First-principles data

| Formula | Symmetry | Theory | Result |
|---|---|---|---|
| K2LiAs | R3m | PBEsol | density ρ 2.221 g/cm³; mean nearest-neighbour distance 3.047 angstrom; unit cell dimension a 4.835 angstrom; avg. NN distance at the As site (3 neighbors) 2.791 angstrom |
| Y2Ag3Pt3P2 | Fmm2 | HSE06 | calculated band-gap energy 0.0 eV |